| Formula | Space group | System | Method | Remark | Result |
|---|---|---|---|---|---|
| C₁₀H₈Cl₂AgI₂N₂ | #2 | -3.6% (001) biaxial strain | r²SCAN+D3(BJ) | - | lattice constant a 3.888 Å; lattice constant b 8.121 Å; lattice constant c 10.45 Å; density 3.006 g/cm³; mean distance to the nearest neighbour 1.365 Å; shortest distance from Cl to its first shell of neighbours 2.489 Å |
| MoWCoNi2Si4 | C2 | at 12 GPa | HSE06 | - | computed band gap 0.0 eV |
| Lu₂Pt₂O₇ | #227 | (111) in-plane biaxial strain of -3.6%, no out-of-plane cell relaxation | mBJ | - | mean electron mass 1.28 m_e |
| Co₄Ga₃Sn | #166 | - | PBEsol | - | density of states within about 0.2 eV of the Fermi level 0.470 states/eV per atom; spin polarisation near the Fermi level 30.34 %; shear modulus (Hill average) 68.92 GPa; Young's modulus (Hill average) 183.4 GPa; elastic constant C11 296.5 GPa; elastic constant C12 134.9 GPa |
| In₂CoNiSn₂ | #160 | -0.8% (112̄0) biaxial strain | PBEsol | - | volume 19 Å³/atom |
| CrNi₂AuN | #123 | - | r2SCAN | not the ground state; doubtful | elastic constant C44 68.27 GPa; Poisson's ratio (Hill average) 0.334; longitudinal speed of sound in a polycrystal 5.258 km/s; transverse speed of sound in a polycrystal 2.623 km/s; elastic Debye temperature 386.4 K |
| Hf₂MoMn₃ | #166 | - | PBEsol | - | energy of formation -0.2 eV/atom |
| LaMn₂SiN | #63 | +1.5% [100] uniaxial strain | HSE06 | doubtful: the k-points may have missed a band edge, or a crossing of bands | computed band gap 0.2 eV |
| Co3AgAl4 | P4/mmm | at 3 GPa | AM05 | - | density of states within about 0.2 eV of the Fermi level 0.489 states/eV per atom |
| TaW₃S₄Se₄ | #44 | - | r²SCAN+D3(BJ) | - | volume 20 Å³/atom |
| Ba₂Sc₂O₅ | #123 | pressurized to 3 GPa | MS2 | doubtful | hole mass (harmonic mean over directions) 1.118 m_e |
| BaRhAsO₆ | #163 | - | r2SCAN | - | energy of formation -1.7 eV/atom |